Compound, Space group, System, Theory, Result
SrFCl, "P6_3/mmc, hexagonal", with the lattice vectors of SrFBr, revPBE, frequency of the lowest Γ-point optical mode (negative values denote imaginary frequencies) -48.76 cm^-1
Ru2PtNi, "P3m1, trigonal", -, GGA-PBEsol, mean atomic volume 13.2 Å³/atom
Ge2As2Te5, "P-3m1, trigonal", +0.5% [11-20] uniaxial strain, rev-vdW-DF2, mean atomic volume 27.7 Å³/atom
Ni3In3Sn2, "Pm, monoclinic", with the lattice vectors of Ni3Ag3Sn2, r²SCAN, nearest-neighbor distance averaged over all atoms 2.517 Å; mean radius of the first coordination shell around the indium site 2.941 Å
gallium monosulfide (GaS), -, "2D slab, ε_biax = +1.2% in plane", RPBE, conduction band minimum below the vacuum level 4.31 eV
Hg2SSe, R-3m, -, PET-OMat-S (machine-learned potential), frequency of the lowest Γ-point optical mode (negative values denote imaginary frequencies) -116.4 cm^-1
Ti3Co3GeSi2, "P-62m, hexagonal", under 12 GPa, PW91, N(E) within ~0.2 eV of EF 0.697 states/eV per atom
Zr3Si3N8, C2, -, GGA-PBEsol, ΔHf -1.28 eV per atom